DFT results

According to r2SCAN ΔSCF on r2SCAN+rVV10 geometries, an F atom (bonded to 3 Co of the surface; one of 2 alike) of reacted F2 (split into 2 × F (on Co)) on pristine cobalt (0001) substrate (at a coverage of 1.19/nm²) (remark: its lab check passed, but had no case like this; other products may be lower) has a F 1s binding energy (referenced to the Fermi level, calibrated to one measured line) of 683.75 eV. According to r2SCAN+rVV10//rev-vdW-DF2, SiH<sub>3</sub>Br adspecies on the Si termination of C54 TiSi<sub>2</sub>(111) (remark: the same calculation in rev-vdW-DF2 missed its lab check; a pose with a barely broken bond is lower; some starts fell apart, so it may be short-lived) has a surface binding energy of the adsorbate, E<sub>b</sub> (negative if bound) of -0.32 eV and a formation energy relative to SiH<sub>4</sub>(g), HBr(g) and H<sub>2</sub>(g) of -1.09 eV. At the HISS level, an O vacancy with added H and F near the interface of amorphous HfO<sub>2</sub> on amorphous InGaZn<sub>4</sub>O<sub>7</sub> (0.2 Å into the a-HfO<sub>2</sub> from interface 1) (remark: one site in one model; the defect moves or rebonds away from this site; a lower structure may be missing; includes a wider rearrangement of the stack; not checked against measurements) shows a binding energy (positive if bound) relative to a free H atom and a free F atom (charge +2 before and after) of 7.36 eV, a binding energy (positive if bound) relative to a free H atom and a free F atom (Fermi level at the VBM of amorphous InGaZn4O7) of 7.36 eV, a binding energy (positive if bound) relative to a free H atom and a free F atom (Fermi level at mid-gap of amorphous InGaZn4O7) of 7.36 eV and a binding energy (positive if bound) relative to a free H atom and a free F atom (Fermi level at the CBM of amorphous InGaZn4O7) of 7.36 eV. At the r2SCAN level, a V<sub>As</sub> center in GaAs (lowest-energy configuration for each charge state) shows an algebraically smallest eigenvalue of P<sub>ij</sub>, the elastic dipole tensor, in the -1 charge state with E<sub>F</sub> at the valence-band edge (positive if the crystal expands) of -16.2 eV, a middle of the three eigenvalues of the elastic dipole P, charge state q = -1, Fermi level pinned at the VBM, P > 0 for expansion of -16.2 eV and a P<sub>max</sub>(q = -1, E<sub>F</sub> = E<sub>VBM</sub>), largest eigenvalue of the elastic dipole tensor (positive = expansion) of -2.0 eV. At the HSE06 + transition-state theory with a kT/h prefactor level, a Ge-centred dangling bond with Si₂Ge back-bonds near the SiO<sub>2</sub>/Si<sub>0.75</sub>Ge<sub>0.25</sub>(001) interface with Si<sub>0.75</sub>Ge<sub>0.25</sub> at its own relaxed lattice constant (1.4 Å into the Si0.75Ge0.25 from interface 1, total charge 0, reaction: Ge• + H2 → Ge-H + H) (remark: one path at one site in one model; the released atom ends up bonded, not free; an end point may not be fully relaxed; the reactants have a lower arrangement; this method missed its lab check) shows a log10 of the ZPE-corrected forward rate constant in s⁻¹ at 125 °C of -1.8 and a log10 of the ZPE-corrected forward rate constant in s⁻¹ at 400 °C of 4.4. At the transition-state theory on r2SCAN+rVV10 level, the reaction HfCp(NMe2)3 → Hf(C5H5)(NMe2)2* + NMe2* (HfCp(NMe2)3 = (cyclopentadienyl)tris(dimethylamido)hafnium) at a full inhibitor layer of hexanethiol (bound by HexSH → C6H13S* + ½ H2; 5.7 per nm²), less one molecule per cell, on clean (0001) surface of ruthenium (supercell area 1.57 nm², p<sub>gas</sub> = 10 Pa) (remark: not checked against measurements; a structure isn't fully relaxed; from a constrained structure, not a true saddle; the final products' energy is unknown; the inhibitors move aside, over an unknown barrier; with estimated vibrations) shows a log10(net TOF / s⁻¹) at 150 °C, without competing reactions of -60.8, a log10(net TOF / s⁻¹) at 250 °C, without competing reactions of -50.5 and a log10(net TOF / s⁻¹) at 350 °C, without competing reactions of -43.5. According to transition-state theory on HSE06-D3(BJ)//r2SCAN+rVV10 with a ωB97M-V cluster correction, the reaction F* + H* → HF(g) (recombinative desorption) at an atom of a step's edge and the lower terrace's nearest (Si-F and C-H) on otherwise H-passivated 4H-SiC(000-1) surface with bilayer-high steps (2.62 nm² simulation cell) (remark: r2SCAN+rVV10 missed its lab check on barriers; a state with two lone dangling bonds may have a lower, spin-polarized form; the products lie above the transition state; the saddle may be that of another motion) has a lg(k/s⁻¹) at 1100 °C of -3.5, a lg(k/s⁻¹) at 1350 °C of -0.8 and a lg(k/s⁻¹) at 1600 °C of 1.2. According to vdW-DF2, C<sub>2</sub>H<sub>4</sub> adsorbed on the clean RuAl(110) surface (molecularly adsorbed at 1.00 per nm²) has a closest bonding distance of adsorbate C to surface Ru of 2.37 Å. At the rev-vdW-DF2 level, SiH<sub>2</sub>(a) → SiH(a) + H(a) on the Rh(111) facet (remark: further bonds break past the saddle) shows a silicon-hydrogen distance in the activated complex (bond being broken) of 1.95 Å, a TS imaginary mode frequency with a frozen slab (absolute value) of 125 cm-1, a Bader charge on the adsorbate in the transition state (net) of 0.59 e and a ZPE correction to the forward barrier of -0.02 eV. According to r2SCAN+rVV10, one Cl2 molecule on free-standing graphene with a six-atom hole (one ring) whose 6 rim atoms are replaced by N (at the transition state for passing through) has a pore expansion (mean in-plane displacement of the nearest atoms away from the guest) of 0.03 Å, a maximum displacement magnitude u<sub>max</sub> among sheet atoms of 0.08 Å, a deformation energy E<sub>def</sub> of the sheet of 0.04 eV and a total spin moment M<sub>s</sub> of 0.00 μ_B. At the r2SCAN+rVV10 level, wurtzite-structure AlN containing 16.7 at.% zinc and 16.7 at.% silicon relative to total cations ((0001) film, -2% epitaxial strain, one Al<sub>32</sub>Zn<sub>8</sub>Si<sub>8</sub>N<sub>48</sub> SQS supercell) shows an effective coordination number around N of 3.7 and an average bond length of N of 1.850 Å. At the rev-vdW-DF2 with HSE06 band edges level, interstitial Ti in ZnInGaO4 (R3m) (with the pure elements as reservoirs) (remark: a lower state may be missing; an unsure finite-size correction; the guest may have taken a host atom's site; not checked against measurements) shows a ΔH<sub>f</sub> (E<sub>F</sub> = E<sub>VBM</sub> + E<sub>g</sub>/2) of -4.67 eV and a stable charge state q at midgap E<sub>F</sub> of 4 e. At the B3LYP-D4/C-PCM with no outer waters level, [Ru(C<sub>7</sub>H<sub>5</sub>O<sub>2</sub>)(H<sub>2</sub>O)<sub>5</sub>]2+ (solvent: water) (octahedral, doublet, ligand bound by 1 carboxyl O; ligand, in any protonation state: benzoate) shows an oxygen–hydrogen bond length for the most positive hydrogen of 0.975 Å, a vibrational ZPE of 613.6 kJ/mol and a number of atoms directly bonded to the ruthenium atom of 6. At the HSE06 level, ScAuGe (P6<sub>3</sub>mc, #186) (structure optimized with r2SCAN) (remark: its Fermi surface is small, so slight doping could change this greatly) shows a ballistic conductance per unit area across the (0001) plane of 0.0345 ×10¹⁵ S/m², a ballistic conductance per unit area across the (10-10) plane of 0.0469 ×10¹⁵ S/m², a ballistic conductance per unit area across the (11-20) plane of 0.0483 ×10¹⁵ S/m² and a ballistic conductance per unit area across the (10-11) plane of 0.0454 ×10¹⁵ S/m². According to RPBE ΔSCF on r2SCAN+rVV10 geometries, a C atom (in CH3; bonded to 3 H, and to Si of the surface) of reacted AlMe2Cl (split into CH3AlCl (on Ni and Si) and CH3 (on Si)) on clean (010)-oriented NiSi surface (Pnma convention, b shorter than a and c) (at a coverage of 0.89/nm²) (remark: not checked against measurements; the thin slab distorts; the surface is metastable, as it has a lower form; other products may be lower) has a chemical shift of the carbon 1s binding energy relative to carbon bound to 3 H and Al in vapour-phase dimethylaluminium chloride, after adding the work function that the surface has before adsorption of -1.77 eV. According to PBEsol, a Sr<sub>Ga</sub> center in GaN (charge state -1) (remark: from a small supercell, whose images affect the defect strongly) has a d(Sr–N) for the 3 closest N atoms of 2.29 Å, a stretching force constant between strontium and each of its 3 nearest nitrogen atoms of 8.8 eV/Å², a Sr–N distance (4th nearest N atom) of 2.33 Å and a k<sub>stretch</sub>(Sr–N) for the 4th nearest N of 7.6 eV/Å². At the HSE06-D3(BJ)//r2SCAN+rVV10 level, the reaction O-AlMe2* + O → O-AlMe(CH2)* + OH (hydrogen abstraction by a radical; following O-H* + AlMe3 → O-AlMe2* + CH4; the grafted Al is bonded to one O and one OH of the surface) on low-cristobalite SiO<sub>2</sub>(101) with 4.9 single silanol groups per square nanometre (1.63 nm² simulation cell) (remark: not checked against measurements) shows an activation energy from the adsorbed state of 0.05 eV, a saddle-point energy relative to the separated reactants of -0.23 eV, a ΔE‡_rev (adsorbed products) of 0.24 eV and an E<sub>a</sub>,overall incl. desorption (largest energy increase from any state to a later one) of 0.33 eV. At the r2SCAN + Boltzmann transport with a constant mean free path level, WP2 (Cmc21) (r2SCAN structure, axes a < c < b) (remark: not checked against measurements) shows a three-axis-averaged transverse orbital Δρ/ρ(0) at Bℓ = 100 T nm (ℓ the mean free path) of 0.53 %, a three-axis-averaged transverse orbital Δρ/ρ(0) at Bℓ = 1000 T nm (ℓ the mean free path) of 28 %, an orbital Δρ<sub>∥</sub>/ρ<sub>0</sub> averaged over three axes at Bℓ = 100 T·nm of 0.084 % and an orbital Δρ<sub>∥</sub>/ρ<sub>0</sub> averaged over three axes at Bℓ = 1000 T·nm of 4.7 %. According to DD-RSH-CAM, a Zn<sub>i</sub> center in GeAsSe (Pnna, #52) (remark: this charge state isn't settled) has a nearest-neighbour Zn–Se distance, charge state +2 of 2.46 Å, a nearest-neighbour Zn–Se distance, charge state 0 of 2.47 Å and a nearest-neighbour Zn–Se distance, charge state -2 of 2.57 Å. At the rev-vdW-DF2 level, Ga in place of one Mo atom 3.1 Å below the Si-terminated tetragonal MoSi2(112) surface shows a height of Ga relative to the top atomic plane of the clean surface of -3.25 Å, an off-site relaxation distance of gallium of 0.18 Å, a shortest d(Ga–Si) of 2.55 Å, a shortest d(Ga–Mo) of 3.04 Å, a net Bader charge of Ga of 0.12 e and a greatest distance moved by a host atom of 0.34 Å. According to rev-vdW-DF2, direct dissociation of CF* to adsorbed C and adsorbed F over Ir(111) has a carbon-fluorine distance in the activated complex (bond being broken) of 1.87 Å, a TS imaginary mode frequency with a frozen slab (absolute value) of 224 cm-1, a Bader charge on the adsorbate in the transition state (net) of -0.76 e and a ZPE correction to the forward barrier of -0.05 eV. According to HSE06 (relaxed in HSE06), Cl on O's site in amorphous In-Ga oxide (In:Ga = 1:5) (at an O site originally bonded to Ga at 1.85 Å, Ga at 1.86 Å, In at 2.18 Å) (remark: a learned potential made the glass; not checked against measurements; one site in one model) has a reaction energy for filling the oxygen vacancy with ½Cl<sub>2</sub> (charge state 0 → +1, Fermi level at the CBM, negative if favorable) of -1.20 eV and a reaction energy for filling the oxygen vacancy with ½Cl<sub>2</sub> (charge state +2 → +1, Fermi level at the CBM, negative if favorable) of -3.03 eV. According to r2SCAN + spin-orbit coupling + Boltzmann transport, MgCuSn (F-43m, #216) (remark: the same calculation in r2SCAN missed its lab check) has an electron mean free path λ at 295 K, from the ρλ product and the phonon-limited resistivity of 18.0 nm and an electronic mean free path at 295 K, weighted by contribution to the current of 18.8 nm. At the PBEsol level, a single Mo atom adsorbed on the pristine β-Si<sub>3</sub>N<sub>4</sub>(0001) surface (adsorbed without reacting with the surface) (remark: the same calculation in r2SCAN+rVV10 missed its lab check; the surface is metastable, as it has a lower form) shows a −E<sub>ads</sub>, relative to the free atom (positive for stable adsorption) of 6.02 eV. At the r2SCAN+rVV10 level, an isolated slab with 6 metal-atom layers built from bulk ferroelectric Pca21 Hf<sub>0.5</sub>Zr<sub>0.5</sub>O<sub>2</sub> in the (001) orientation (polar along c, alternating Hf/Zr cation planes, 26 Å² surface cell with 1 HF added per face, faces named after the polarization direction as cut) (remark: not checked against measurements; the film left that phase as it relaxed, and what it became depends on the search) shows an average cation–OH bond length for 2-fold coordinated OH on the positive polar surface of 2.10 Å and a mean Bader charge of μ_2-OH on the face at the positive end of the polarization of -0.63 e. At the r2SCAN level, W self-diffusion in bulk bcc W (remark: this method missed its lab check) shows a migration barrier of the W vacancy of 1.92 eV and a migration barrier of the W self-interstitial of 0.00 eV. According to HSE06, a Mg<sub>B</sub> center in c-BN (Δμ<sub>i</sub> = 0 for all elements, relative to the elemental phases) (remark: not converged with the cell's size; not checked against measurements) has an energy of formation for net charge +1 with the electron chemical potential at the VBM of 7.23 eV. At the ωB97M-V/SMD//B3LYP-D4 level, the aqueous reaction CH3COOH + Ga(OH)2(AsH2)(H2O) → Ga(OH)2(OC(O)(CH3))(H2O) + AsH3 (un-ionized molecules at 1 M in pure water, without explicit solvation) (remark: checked against only a few measurements) shows a reaction Gibbs energy Δ<sub>r</sub>G at 25 °C of -17.9 kJ/mol and an electronic reaction energy ΔE of -18.3 kJ/mol. According to PBE0-D3(BJ)//ωB97X-D3(BJ), I⁺ fragment ion production via e⁻ + CrO<sub>2</sub>I<sub>2</sub> → CrO<sub>2</sub>I + I⁺ + 2e⁻ in the gas phase (remark: not checked against measurements; the double hybrid and the other functionals disagree; includes a large, rough spin-orbit shift) has a thermochemical reaction threshold ΔE(0 K) of 12.16 eV. According to HSE06, interstitial hydrogen near the interface between GeO<sub>2</sub> and Ge(001) (host a-GeO<sub>2</sub>, depth from interface 1: 3.7 Å, bonded neighbors: 1 O at q = +1, 1 O at q = -1) (remark: one site in one model; the H stays a proton, with its electrons on the stack's own atoms; this method missed its lab check) has an effective correlation energy U for defect charge q = 0 of 0.11 eV. According to HSE06 ΔSCF on r2SCAN+rVV10 geometries, a C atom (bonded to H, C and N; 1.5 Å above the adsorbate-free surface's top heavy atom) of intact adsorbed imidazole on hydroxylated monoclinic HfO<sub>2</sub>(-111) surface (2.3 terminal OH/nm², 2.3 bridging OH/nm²) (at a coverage of 0.76/nm²) (remark: not checked against measurements) has a core-level C 1s binding-energy shift (relative to C bonded to H, C and N in gaseous imidazole, 1.37 and 1.37 Å from its heavy neighbours) of 0.40 eV. At the HSE06-D3(BJ)//r2SCAN+rVV10 with a ωB97M-V cluster correction level, the reaction GeH3Cl(g) → GeH3* + Cl* (dissociative adsorption) at the two atoms of one dimer (bare Si and bare Si) on otherwise hydrogen-terminated Si(001)-2×1 surface (computational cell spanning 2.36 nm^2) (remark: not checked against measurements) shows a reactant adsorption energy (negative if bound) of -0.66 eV and a reaction energy ΔE (separated reactants → product) of -2.93 eV.